Calculated properties

α-quartz SiO2 [P3221], vacancy of O next to interstitial H, charge +1; DFT (r2SCAN); Bader charge of Si (mean over 2 atoms 3.4 Å from the defect's centre): 3.23 e; Bader charge of O (one atom 3.4 Å from the defect's centre): -1.62 e; Bader charge of O (one atom 3.7 Å from the defect's centre): -1.65 e; Bader charge of O (one atom 3.8 Å from the defect's centre): -1.62 e; Bader charge of O (one atom 4.5 Å from the defect's centre): -1.61 e; Bader charge of Si (mean over 2 atoms 4.8 Å from the defect's centre): 3.21 e
pristine (010) facet of Pnma NiSi (smallest lattice constant b), Si atom (in SiH2; bonded to 2 H, and to 2 Si and Ni of the surface) of reacted SiH3 (split into SiH2 (on Ni and Si) and H (on Si)), at a coverage of 0.89/nm²; r2SCAN on r2SCAN+rVV10 geometries (remark: the thin slab distorts; the surface is metastable, as it has a lower form; other products may be lower); Bader charge of Si (ground state): 1.15 e; Bader charge of Si (with the core hole, counting its charge): -0.17 e; adsorbate's gain of Bader electrons with the core hole (which overstates the charge transfer): 1.66
bare Ru(0001), Si atom (bonded to H and 3 N) of intact adsorbed SiH(NMe2)3, coverage 0.99 per nm²; r2SCAN on r2SCAN+rVV10 geometries (remark: at best metastable, as a reacted form is lower); Bader charge of Si (ground state): 2.82 e; Bader charge of Si (with the core hole, counting its charge): 2.21 e; adsorbate's gain of Bader electrons with the core hole (which overstates the charge transfer): 0.80
bare Si(100), with buckled dimers (p(2×2)), surface Si atom (bonded to 3 Si, and to C of the adsorbate; 0.3 Å below the adsorbate-free surface's top heavy atom) beside reacted Si(OEt)4 (split into C6H15O3Si (on Si) and C2H5O (on Si)), coverage 0.85 per nm²; r2SCAN on r2SCAN+rVV10 geometries (remark: other products may be lower); Bader charge of Si (ground state): 0.57 e; Bader charge of Si (with the core hole, counting its charge): -0.76 e
Si-terminated bare CoSi2(111) surface (outermost trilayer Si-Co-Si), Si atom (bonded to 2 N and 2 C) of intact adsorbed SiMe2(NMe2)2, at a coverage of 0.91/nm²; r2SCAN on r2SCAN+rVV10 geometries; Bader charge of Si (ground state): 2.87 e
bare monoclinic HfO2(-111), Si atom (bonded to N and 3 C; one of 2 alike) of intact adsorbed SiMe3(NHSiMe3), coverage 0.76 per nm²; r2SCAN on r2SCAN+rVV10 geometries (remark: at best metastable, as a reacted form is lower); Bader charge of Si (ground state): 2.85 e; Bader charge of Si (with the core hole, counting its charge): 2.02 e; adsorbate's gain of Bader electrons with the core hole (which overstates the charge transfer): 0.12
β-Si3N4 [#176], substitutional As impurity at the N site (AsN), 0 charge state, on the nitrogen site with 3 silicon neighbors between 1.73 and 1.74 Å; DFT (r2SCAN); Bader charge of Si (mean over 2 atoms 3.4 Å from the defect's centre): 3.08 e; Bader charge of N (one atom 4.0 Å from the defect's centre): -2.31 e; Bader charge of Si (mean over 2 atoms 4.2 Å from the defect's centre): 3.09 e; Bader charge of N (one atom 4.8 Å from the defect's centre): -2.31 e
4H-SiC, H–Ge defect pair (H_i–Ge_Si), 4H polytype, charge +1, on the Si site with 4 C at 1.89 to 1.90 Å, atom: Si with 4 C at 1.84 to 2.03 Å, 1.8 Å from the defect; DFT (r2SCAN); Bader charge of Si (ground state): 2.76 e; change in the Bader charge of Si (from the perfect crystal): -0.01 e
zinc blende SiGe, H–H defect pair (H_i–H_i), an ordered alloy, charge 0, atom: Si with 4 Ge at 2.39 to 2.43 Å, 2.2 Å from the defect; DFT (r2SCAN); Bader charge of Si (ground state): 0.33 e; change in the Bader charge of Si (from the perfect crystal): -0.02 e
clean C54-TiSi2(001), surface Si atom (bonded to 2 Si and 4 Ti, and to C of the adsorbate; 0.1 Å above the adsorbate-free surface's top heavy atom) beside intact adsorbed pyrrole, at a coverage of 0.64/nm²; r2SCAN on r2SCAN+rVV10 geometries (remark: the thin slab distorts; the surface is metastable, as it has a lower form); Bader charge of Si (ground state): 0.15 e; Bader charge of Si (with the core hole, counting its charge): -0.55 e
ZrSiO4 [I41/amd], interstitial H next to interstitial H, charge 0; DFT (r2SCAN); Bader charge of Si (mean over 2 atoms 2.9 Å from the defect's centre): 3.18 e; Bader charge of O (mean over 2 atoms 3.1 Å from the defect's centre): -1.49 e
bare RuAl(110), Si atom (bonded to 4 F, and to 2 Ru of the surface) of intact adsorbed SiF4, coverage 1.00 per nm²; r2SCAN on r2SCAN+rVV10 geometries (remark: partly dissociated, with a bond stretched by over 18%; at best metastable, as a reacted form is lower); Bader charge of Si (ground state): 2.47 e; Bader charge of Si (with the core hole, counting its charge): 2.17 e; adsorbate's gain of Bader electrons with the core hole (which overstates the charge transfer): 1.02